Simulation summary

crystal; space group; case; functional; remark; result
inward diffusion of F at the Mo/Si-terminated tetragonal MoSi2(110) surface; -; 1.9 F atoms/nm² coverage, out of the favoured surface site into the favoured site 2.15 to 4.3 Å below the surface; r²SCAN+rVV10 on rescaled rev-vdW-DF2 geometries; "not checked against measurements; the saddle leads to a state with a displaced host atom"; E_a (overall, without ZPE) 5.88 eV
a-Ga-Zn-O (cation ratio Ga:Zn = 2:1); -; O atom (bonded to 3 Ga at 1.84 to 1.94 Å), defect-free, melt-quenched sample 8; HSE06 on r²SCAN geometries; "such values missed their lab check; a learned potential made the glass"; ¹⁷O quadrupolar coupling constant C_Q 5.43 MHz
gas-phase reaction Ga(CH3)3 + CH3CH2OH → Ga(CH3CH2O)(CH3)2 + CH4; -; -; r²SCAN-D4//ωB97X-D3(BJ); the same calculation in ωB97M-V missed its lab check on activation energies; activation enthalpy ΔH‡ at 298 K for the singlet pathway from isolated reactants 10.4 kJ/mol
amorphous oxide with a metal composition of In:Ga:Zn = 2:3:1; -; "In atom (with a share of the trapped electrons; neighbours O at 2.12, 2.14, 2.16 and 2.42 Å; nearest metal Ga at 2.80 Å; 2.63 Å from the defect) at interstitial H (charge -1; as a hydroxyl; nearest metals Zn at 2.4 Å, Zn at 2.5 Å, In at 2.6 Å, Ga at 2.9 Å and Ga at 3.3 Å)"; LAK ΔSCF on r²SCAN geometries; "not checked against measurements; a learned potential made the glass; metals trap two of the electrons, and in HSE06 such forms are almost never as stable as charge +1; includes a lasting rearrangement of the glass; without the cell's charged background, about 0.2 eV higher per unit of positive charge"; In 3d chemical shift in binding energy, referenced to the average of all In sites in the defect-free film -0.23 eV
short-circuited Ir(111)/Hf0.5Zr0.5O2(111)/Ir(111) capacitor with the film in the ferroelectric Pca2_1 phase; -; 6 cation planes thick, ordered alloy, fcc Ir strained to fit the film, abrupt single-domain model, polarization counted from cubic fluorite, with 1/2 F added for each outermost cation at its top interface, polarized away from the top interface, planes counted from the interface that the polarization points away from; r²SCAN+rVV10; not checked against measurements; "mean net Bader charge on the cations of cation layer 1 2.66 e; mean net Bader charge on the cations of cation layer 2 2.67 e; mean net Bader charge on the cations of cation layer 3 2.67 e; mean net Bader charge on the cations of cation layer 4 2.67 e; mean net Bader charge on the cations of cation layer 5 2.67 e; mean net Bader charge on the cations of cation layer 6 2.55 e"
bare Cu2O(111); -; top Cu atom (originally bonded to 1 O) carrying 1 Cl and 1 NH3 (the surface has 1 H on its O atoms), 1.24 nm² cell; r²SCAN+rVV10; "a state may be metastable; its electronic state is in doubt"; "atomic charge of Cu from Bader analysis 0.54 e; sum of the Bader charges of the ligands -0.41 e; outward movement of the Cu atom 2.23 angstrom; no. of Cu-surface bonds left 0"
α-quartz germanium dioxide; -; complex formed by Si on the Ge site and Hf on the Ge site (Si(Ge)–Hf(Ge)), charge +1, spin 1/2, about C1 symmetry, nucleus: Hf with 4 O at 1.90 to 2.10 Å, part of the defect, 2.1 Å from the atom with the most spin; DD-PBE0 on HSE06 geometries; HSE06, which gave the structure, may spread the hole too far; net spin within the atom's Voronoi cell -0.015 electrons
bare In0.5Ga0.5As(110); -; Cl atom (bonded to Ga of the surface) of reacted SiH2Cl2 (split into ClH2Si (on As) and Cl (on Ga)), coverage 0.69 per nm²; r²SCAN on r²SCAN+rVV10 geometries; "the alloy is an ordered stand-in; other products may be lower"; "initial-state Bader charge of Cl (no core hole) -0.63 e; Bader atomic charge q(Cl) in the core-hole final state, hole charge counted 0.05 e; adsorbate Bader electron gain in the core-hole state (overstates charge transfer) 0.27"
α-quartz silica; P3_221, #154; complex formed by the Na interstitial and N on the O site (Na(i)–N(O)), most stable geometry for each charge state; r2SCAN; not checked against measurements; "(+/0) donor level above the valence band 1.74 eV; pressure derivative of the (+1/0) level position above the valence-band maximum 24 meV/GPa; d[E_C − ε(+1/0)]/dP 69 meV/GPa"
Cl–Si(111) (one Si–Cl bond per top-layer atom); -; "surface Si atom (bonded to 3 Si, and to Si of the adsorbate; 1.9 Å below the adsorbate-free surface's top heavy atom) beside reacted Si2H6 (split into SiH3 (on Si) and ClH3Si (with Cl from the slab, with no bond to the surface)), θ = 0.87 nm⁻²"; HSE06 ΔSCF on r²SCAN+rVV10 geometries; "its lab check passed, but had no case like this; other products may be lower"; "BE(Si 2p3/2) relative to E_vac of the surface prior to adsorption (single-line experimental calibration) 105.13 eV; Si 2p3/2 core-level shift with respect to the substrate line -0.10 eV"
Si0.5Ge0.5(100)-(2×1), with one Cl on each dimer atom; -; etch step (*Ge)(*Si)(*SiCl)GeCl + Cl(g) → (*Ge)(*SiCl)GeCl2 + *Si• (Cl• breaking the Ge-Si back bond, from the Ge side), at a site where one Ge atom starts bonded to Cl at 2.16, Si at 2.41, Si at 2.47, Ge at 2.44 Å, 1.22 nm² cell; r²SCAN+rVV10; "this method missed its lab check on barriers; one random arrangement of the alloy; other bonds change too; semilocal DFT tends to lower or remove radicals' barriers; the saddle may be that of another motion; without the halogen atom's spin-orbit coupling"; transition-state energy relative to the separated reactants -0.21 eV
beta-silicon nitride; -; Sc on the Si site (Sc(Si)), charge 0, spin 1/2, about Cs symmetry, nucleus: Si with 4 N at 1.66 to 1.77 Å, 3.61 Å from the atom with the most spin, mean of 2 alike; PBEsol on HSE06 geometries; -; net spin within the atom's Voronoi cell 0.001 electrons
SrHfO3 perovskite with 2 In on Hf sites and 1 oxygen vacancy per 8 f.u.; -; Pm-symmetry configuration, lowest in energy of those found, stress σ = 0, pseudocubic directions with c ≥ b ≥ a; PBEsol; the same calculation in r2SCAN+rVV10 missed its lab check; "soft-mode frequency (E ∥ a) 191 cm⁻¹; soft-mode wavenumber along b 216 cm⁻¹; soft TO mode frequency for E ∥ c 216 cm⁻¹; a-axis soft-mode contribution normalized to the a-axis ionic dielectric constant 0.36; fraction of the b-axis ionic permittivity due to the soft mode 0.13; ratio of the soft-mode dielectric strength to the ionic permittivity along c 0.12"
amorphous HfO2 with 6.7 OH per nm²; -; band of the Hf-O stretch of OH bonded to two Hf (one mode per cell) at the reacting site before the step O-H* + O-HfCl3* → (O)2HfCl2* + HCl (earlier: HfCl4 binds at O-H and loses Cl as HCl), 1.2 nm² cell; rev-vdW-DF2; "such values missed their lab check in r2SCAN+rVV10; one small patch, and a learned potential made the glass; less sure, as it couples to atoms that were held"; harm. freq. 526 cm⁻¹
HfO2 (Pbcn, SG 60) with titanium at 12.5% of cation sites; -; in-plane lattice fixed to the polar phase's (001) plane at 0% biaxial strain, most stable orientation of this phase, one Hf28Ti4O64 special quasirandom structure; r2SCAN; not checked against measurements; energy referenced to the polar Pca21 film 10.1 meV per formula unit
a bilayer of α-In2Se3-type In2S3 (fourfold side up) on α-In2Se3-type In2S3 (fourfold side down) sliding from AbBcA BaCcB to AbBcA CbAaC stacking; -; under a vertical pressure of 1 GPa, sites lettered from the bottom, anions in capitals; rev-vdW-DF2; "the same calculation in r2SCAN+rVV10 missed its lab check; a layer's own planes slip at some shifts, so it may keep its form only by symmetry"; shear domain wall thickness in the FK model 2.76 nm